According to LDA, a two-dimensional (2D) nanosheet of SnGeSeTe (P2_1/m) (2 ML) has an ionization energy of 4.90 eV.